Simulation summary

Crystal & Space group & System & Functional & Remark & Result \\
\hline
orthorhombic IrAg₂Zn₈(001) slab & Immm & d_slab = 11.4 Å & PBEsol & - & E_surf 1.12 J/m² \\
tetragonal La₂ScRh₄P₃ & P-4m2 & neutral point defect V_La, 30-site supercell, all Δμ = 0 relative to the elemental phases & r²SCAN+D3(BJ) & - & formation enthalpy 4.10 eV \\
orthorhombic Cs₄AuBr₃ & Cmmm & neutral point defect V_Br (site 2 of 2), 32-atom supercell & HSE06 & - & calculated width of the largest electronic gap close to EF 3.050 eV; calculated energy gap between occupied and unoccupied states 0.495 eV; total magnetic moment per cell 1 μB; highest spin magnetic moment among all atomic sites 0.021 μB \\
cubic Nb₆PtAg & Pm-3 & point defect Au_Ag, 1-in-4 replacement & LDA & doubtful: it includes the strain energy of another functional's geometry & substitutional energy -1.10 eV \\
orthorhombic silver potassium carbonate & Ibca & point defect N_O (4-fold site), 1-in-12 replacement & SevenNet-0+D3(BJ) (machine-learned potential) & - & substitutional energy 3.61 eV \\
Ta5GaB2 & Fmmm & neutral Ga-on-Ta antisite (14-fold site), 32-atom cell & HSE06 & - & near-Fermi-level density of states (DOS, window half-width ≈ 0.4 eV) 0.275 states/eV per atom \\
orthorhombic Zr₂Al₃ & Fdd2 & - & PBEsol & - & near-Fermi-level density of states (DOS, window half-width ≈ 0.4 eV) 0.590 states/eV per atom \\
tetragonal Ca₂Ag₅Zn₂ & P4/mmm & neutral point defect V_Ag (next to 2 Zn), 36-site supercell, all Δμ = 0 relative to the elemental phases & N12 & doubtful: it includes the strain energy of another functional's geometry & formation enthalpy 0.67 eV \\